DFT results

compound	space group	system	functional	remark	result
Al2SbP	I-42d	-	mBEEF	doubtful: it includes the strain energy of another functional's geometry	energy of mixing from AlP and AlSb in the P42/mnm structure 81.88 meV/atom
MoAlB4	Immm	S_B, 1 in 16	PET-MAD-S 1.6 (machine-learned potential)	-	substitution energy 3.82 eV